First-principles data

With r²SCAN, we obtain for a tetragonal Al6CrTi(100) slab (space group P4/mmm) (terminated by TiAl3 over CrAl3 and, on the other side, terminated by CrAl3 over TiAl3) an avg. surface energy γ_s of 1.82 J/m² and a mean tensile surface stress τ (in-plane average) of 1.9 N/m. Calculations on an orthorhombic AlAuSrZn2(001) slab (space group Imm2) (terminated by Zn over ZnAl and, on the other side, terminated by Sr over Au) with r²SCAN yield an avg. surface energy γ_s of 1.00 J/m² and a mean tensile surface stress τ (in-plane average) of 0.5 N/m. Calculations on the (100) surface of ErNi4Au (space group F-43m) (ending in Au over 2 Ni and, on the other side, ending in 2 Ni over Er) with r²SCAN yield an avg. surface energy γ_s of 2.07 J/m² and a mean tensile surface stress τ (in-plane average) of 1.3 N/m. With r²SCAN, we obtain for a trigonal BaNbO6V(10-10) slab (space group P3) (terminated by a half layer of BaO2 over Nb and, on the other side, terminated by a half layer of BaO2 over V) an avg. surface energy γ_s of 0.59 J/m², a lowest empty surface level below the bottom of the conduction band of 0.24 eV and a mean tensile surface stress τ (in-plane average) of -0.6 N/m. Calculations on a rhombohedral Hg5SSe4(10-11) slab (space group R3m) (terminated by a half layer of Hg over Se, Hg, Se, Hg and S) with r²SCAN+rVV10 yield an avg. surface energy γ_s of 0.38 J/m² and a mean tensile surface stress τ (in-plane average) of 0.2 N/m. Calculations on a monoclinic IrSeTe2Y4(10-1) slab (space group P2/m) (terminated by Y2IrTe over Y and, on the other side, terminated by Y over TeSe) with r²SCAN+rVV10 yield an avg. surface energy γ_s of 0.80 J/m² and a mean tensile surface stress τ (in-plane average) of 1.3 N/m. Calculations on the (101) surface of GdFe4Al8 (space group I4/mmm) (ending in Al over Fe2Al2 and, on the other side, ending in Al over GdFe2Al2) with r²SCAN yield an avg. surface energy γ_s of 1.81 J/m² and a mean tensile surface stress τ (in-plane average) of 0.4 N/m. Calculations on a tetragonal AlCo3Ga2(001) slab (space group P4/mmm) (terminated by a half layer of Ga over Co and Al and, on the other side, terminated by a half layer of Ga over Co and Ga) with r²SCAN yield an avg. surface energy γ_s of 2.39 J/m² and a mean tensile surface stress τ (in-plane average) of 2.5 N/m. Calculations on the (103) surface of SrPtAuAl5 (space group Imm2) (ending in Pt over 2 Al and, on the other side, ending in Au over 2 Al) with r²SCAN yield an avg. surface energy γ_s of 1.10 J/m² and a mean tensile surface stress τ (in-plane average) of 0.8 N/m. Calculations on a tetragonal BiO2Tb2(001) slab (space group I4/mmm) (terminated by Tb over 2 O and, on the other side, terminated by Bi over Tb) with r²SCAN yield an avg. surface energy γ_s of 1.33 J/m² and a mean tensile surface stress τ (in-plane average) of -0.2 N/m. Calculations on a trigonal CoPdSb2(0001) slab (space group P-3m1) (terminated by Sb over Co and, on the other side, terminated by Pd over Sb) with r²SCAN yield an avg. surface energy γ_s of 1.16 J/m² and a mean tensile surface stress τ (in-plane average) of 0.6 N/m. With r²SCAN+rVV10, we obtain for a rhombohedral Bi8Se9(0001) slab (space group R-3m) (terminated by Se over Bi, Se, Bi, Se and Bi and, on the other side, terminated by Se over Bi, Se, Bi, Se, Se, Bi, Se, Bi, Se and Bi) an avg. surface energy γ_s of 0.15 J/m², a cleavage energy per unit area of 19.1 meV/Å² and a mean tensile surface stress τ (in-plane average) of 0.2 N/m. Calculations on a tetragonal Ca2GaIn9(101) slab (space group P4/mmm) (terminated by Ga (out of InGa) over a half layer of In and CaIn and, on the other side, terminated by a half layer of In over In (out of InGa) and 2 In) with r²SCAN yield an avg. surface energy γ_s of 0.53 J/m² and a mean tensile surface stress τ (in-plane average) of 0.9 N/m. With r²SCAN, we obtain for the (110) surface of W5Si3 (space group I4/mcm) (ending in 2 Si over 2 W and, on the other side, ending in 2 W over Si) an avg. surface energy γ_s of 2.44 J/m² and a mean tensile surface stress τ (in-plane average) of 4.5 N/m. With r²SCAN, we obtain for a cubic Au2MgY(111) slab (space group Fm-3m) (terminated by Mg over Au and, on the other side, terminated by Au over Y) an avg. surface energy γ_s of 1.10 J/m² and a mean tensile surface stress τ (in-plane average) of 0.4 N/m. With r²SCAN, we obtain for a tetragonal Co5GaMn4(001) slab (space group P4/mmm) (terminated by Ga over Co and, on the other side, terminated by Co over Mn, Co, Mn, Co, Mn, Co and Mn) an avg. surface energy γ_s of 2.19 J/m² and a mean tensile surface stress τ (in-plane average) of 1.5 N/m.